First-principles data

We ran r2SCAN+D3(BJ) on a nanosheet of monoclinic WNbS₂Se₂ in No. 8 (1 layer) and found that its energy of cleavage is 0.51 J m⁻². We ran rev-vdW-DF2 on a nanosheet of monoclinic Ge₂Bi₃SbTe₈ in No. 6 (2 layers) (remark: doubtful) and found that its energy of cleavage is 0.32 J m⁻².